CuAl2 (space group I4/mcm), randomly placed Sn atoms on Al sites, 11.9 per 100 lattice sites, or 18% of the Al sites
functional: GGA-PBEsol
r.m.s. atomic displacement √⟨u²⟩ relative to the lattice sites: 0.10 Å
largest principal strain against the perfect crystal at equal volume, in any cell, uncertain by up to 2 points: 1.3 %